We ran vdW-DF3-opt2 on Ga2TeSSe (Cc) and found that its hole effective mass m_h* harmonically averaged over directions is 0.484 m₀.